Simulation summary

TaSi2 (Cmcm) / DFT (r2SCAN) / crystal density 8.80 g/cm³ / cohesive energy 6.02 eV/atom / DOS at the Fermi level 0.367 per eV per atom; vs experiment: TaSi2 (C40, P6222): density 9.14 g/cm³
Ra2ScRh3 (Immm) / DFT (r2SCAN) / crystal density 7.97 g/cm³ / cohesive energy 4.15 eV/atom / DOS at the Fermi level 0.615 per eV per atom